Calculated properties

We ran r2SCAN+rVV10//rev-vdW-DF2 on the surface reaction cyclo[CH(O)CH$_2$CHCHCHCH](ads) → cyclo[CCHCH$_2$CH(O)CHCH](ads) + H(ads) on Ru(10$\bar{1}$5) (remark: the same calculation in rev-vdW-DF2 missed its lab check) and found that its activation barrier from the adsorbed reactant is 0.84 eV.